formula	symmetry	method	result
Ba2Rh2In	C2/c, #15	r2SCAN	interband contribution to ε_2 at 3 eV 14; interband contribution to ε_2 at 5 eV 3.2
Y2MgGeC	P4/mmm, #123	r2SCAN	interband contribution to ε_2 at 3 eV 13; interband contribution to ε_2 at 5 eV 6.9
Co3MnN4	I-42m, #121	r2SCAN	interband contribution to ε_2 at 3 eV 14; interband contribution to ε_2 at 5 eV 5.3
LaPtGa	P63/mmc, #194	r2SCAN	interband contribution to ε_2 at 0.5 eV 74; interband contribution to ε_2 at 0.75 eV 44; interband contribution to ε_2 at 1 eV 34; interband contribution to ε_2 at 1.25 eV 23; interband contribution to ε_2 at 1.5 eV 16; interband contribution to ε_2 at 2 eV 7.8
Sr2AgGe	P21/m, #11	r2SCAN	interband contribution to ε_2 at 3 eV 9.2; interband contribution to ε_2 at 5 eV 4.7
Y4Cu3Ga	R-3m, #166	r2SCAN	interband contribution to ε_2 at 0.5 eV 64; interband contribution to ε_2 at 0.75 eV 37; interband contribution to ε_2 at 1 eV 22; interband contribution to ε_2 at 1.25 eV 16; interband contribution to ε_2 at 1.5 eV 12; interband contribution to ε_2 at 2 eV 12
Nb6RhPd	I4/mmm, #139	r2SCAN	interband contribution to ε_2 at 0.5 eV 98; interband contribution to ε_2 at 0.75 eV 68; interband contribution to ε_2 at 1 eV 64; interband contribution to ε_2 at 1.25 eV 53; interband contribution to ε_2 at 1.5 eV 51; interband contribution to ε_2 at 2 eV 36
TlSc3N2	P63/mmc, #194	r2SCAN	interband contribution to ε_2 at 3 eV 5.6; interband contribution to ε_2 at 5 eV 9.0
LaTa2Ru3	P4/mmm, #123	r2SCAN	interband contribution to ε_2 at 3 eV 26; interband contribution to ε_2 at 5 eV 14
DyIrSi3	I4mm, #107	r2SCAN	interband contribution to ε_2 at 0.5 eV 26; interband contribution to ε_2 at 0.75 eV 26; interband contribution to ε_2 at 1 eV 35; interband contribution to ε_2 at 1.25 eV 24; interband contribution to ε_2 at 1.5 eV 24; interband contribution to ε_2 at 2 eV 24
CoPt5Cu4	P4/mmm, #123	r2SCAN	interband contribution to ε_2 at 0.5 eV 91; interband contribution to ε_2 at 0.75 eV 54; interband contribution to ε_2 at 1 eV 43; interband contribution to ε_2 at 1.25 eV 35; interband contribution to ε_2 at 1.5 eV 27; interband contribution to ε_2 at 2 eV 17
Hf2TaNbGe2	Immm	r2SCAN	interband contribution to ε_2 at 3 eV 15; interband contribution to ε_2 at 5 eV 10
IrIn6Bi2	Amm2, #38	r2SCAN+rVV10	interband contribution to ε_2 at 0.5 eV 82; interband contribution to ε_2 at 0.75 eV 56; interband contribution to ε_2 at 1 eV 54; interband contribution to ε_2 at 1.25 eV 50; interband contribution to ε_2 at 1.5 eV 46; interband contribution to ε_2 at 2 eV 31
pyrochlore Eu2Tc2O7	-	r2SCAN	interband contribution to ε_2 at 3 eV 1.5; interband contribution to ε_2 at 5 eV 5.0
Ag5BiS6	C2/m, #12	r2SCAN	interband contribution to ε_2 at 3 eV 5.6; interband contribution to ε_2 at 5 eV 5.9
PdCu4Al2	I4/mmm, #139	r2SCAN	interband contribution to ε_2 at 0.5 eV 54; interband contribution to ε_2 at 0.75 eV 57; interband contribution to ε_2 at 1 eV 29; interband contribution to ε_2 at 1.25 eV 15; interband contribution to ε_2 at 1.5 eV 10; interband contribution to ε_2 at 2 eV 6.1
Sc4Pd7Ge6	Im-3m, #229	r2SCAN	interband contribution to ε_2 at 0.5 eV 81; interband contribution to ε_2 at 0.75 eV 58; interband contribution to ε_2 at 1 eV 31; interband contribution to ε_2 at 1.25 eV 28; interband contribution to ε_2 at 1.5 eV 31; interband contribution to ε_2 at 2 eV 15
Sc4Rh5Ga	P4/mmm	r2SCAN	interband contribution to ε_2 at 0.5 eV 119; interband contribution to ε_2 at 0.75 eV 72; interband contribution to ε_2 at 1 eV 43; interband contribution to ε_2 at 1.25 eV 25; interband contribution to ε_2 at 1.5 eV 18; interband contribution to ε_2 at 2 eV 13
PaPdSi	P3m1, #156	r2SCAN	interband contribution to ε_2 at 0.5 eV 19; interband contribution to ε_2 at 0.75 eV 36; interband contribution to ε_2 at 1 eV 26; interband contribution to ε_2 at 1.25 eV 29; interband contribution to ε_2 at 1.5 eV 36; interband contribution to ε_2 at 2 eV 25
Sr2Rh3PdGa4	P-4m2, #115	r2SCAN	interband contribution to ε_2 at 0.5 eV 68; interband contribution to ε_2 at 0.75 eV 58; interband contribution to ε_2 at 1 eV 45; interband contribution to ε_2 at 1.25 eV 34; interband contribution to ε_2 at 1.5 eV 24; interband contribution to ε_2 at 2 eV 15
SrYMg2	P4/mmm, #123	r2SCAN	interband contribution to ε_2 at 0.5 eV 58; interband contribution to ε_2 at 0.75 eV 41; interband contribution to ε_2 at 1 eV 21; interband contribution to ε_2 at 1.25 eV 18; interband contribution to ε_2 at 1.5 eV 15; interband contribution to ε_2 at 2 eV 9.3
Ba2RhGa	R3m, #160	r2SCAN+rVV10	interband contribution to ε_2 at 0.5 eV 53; interband contribution to ε_2 at 0.75 eV 19; interband contribution to ε_2 at 1 eV 22; interband contribution to ε_2 at 1.25 eV 23; interband contribution to ε_2 at 1.5 eV 16; interband contribution to ε_2 at 2 eV 12
Ca2Cu2Ga	Immm, #71	r2SCAN	interband contribution to ε_2 at 0.5 eV 35; interband contribution to ε_2 at 0.75 eV 67; interband contribution to ε_2 at 1 eV 39; interband contribution to ε_2 at 1.25 eV 24; interband contribution to ε_2 at 1.5 eV 24; interband contribution to ε_2 at 2 eV 9.7
V4C2PS	P-6m2, #187	r2SCAN	interband contribution to ε_2 at 3 eV 9.7; interband contribution to ε_2 at 5 eV 13
Ti3V2Zn	P4/mmm	r2SCAN	interband contribution to ε_2 at 0.5 eV 58; interband contribution to ε_2 at 0.75 eV 49; interband contribution to ε_2 at 1 eV 28; interband contribution to ε_2 at 1.25 eV 21; interband contribution to ε_2 at 1.5 eV 24; interband contribution to ε_2 at 2 eV 19
Mo2Rh9Zn	P4/mmm, #123	r2SCAN	interband contribution to ε_2 at 0.5 eV 68; interband contribution to ε_2 at 0.75 eV 72; interband contribution to ε_2 at 1 eV 80; interband contribution to ε_2 at 1.25 eV 72; interband contribution to ε_2 at 1.5 eV 61; interband contribution to ε_2 at 2 eV 62
CaWB3	P21/m, #11	r2SCAN	interband contribution to ε_2 at 3 eV 11; interband contribution to ε_2 at 5 eV 7.8
La2Pd4InSn	P-3m1, #164	r2SCAN	interband contribution to ε_2 at 3 eV 9.9; interband contribution to ε_2 at 5 eV 7.9
CaV2Ru3	P4/mmm	r2SCAN	interband contribution to ε_2 at 3 eV 25; interband contribution to ε_2 at 5 eV 8.9
La2ScSi2	P4/mbm	r2SCAN	interband contribution to ε_2 at 0.5 eV 27; interband contribution to ε_2 at 0.75 eV 19; interband contribution to ε_2 at 1 eV 22; interband contribution to ε_2 at 1.25 eV 34; interband contribution to ε_2 at 1.5 eV 20; interband contribution to ε_2 at 2 eV 21
Ta2Nb5Pd2	P-1, #2	r2SCAN	interband contribution to ε_2 at 0.5 eV 147; interband contribution to ε_2 at 0.75 eV 92; interband contribution to ε_2 at 1 eV 62; interband contribution to ε_2 at 1.25 eV 47; interband contribution to ε_2 at 1.5 eV 37; interband contribution to ε_2 at 2 eV 25
Hf2Ir2Sn	P4/mbm, #127	r2SCAN	interband contribution to ε_2 at 3 eV 17; interband contribution to ε_2 at 5 eV 14